DFT results

Q: What does HSE06+D3 give for NbVO5 (P21/m)?
A: The crystallographic density Dx is 4.311 g/cc, the mean NN distance is 1.740 Å, the lattice parameter a is 6.450 Å, the lattice parameter b is 3.651 Å, the lattice parameter c is 7.324 Å and the lattice parameter β (conventional cell) is 89.57 °.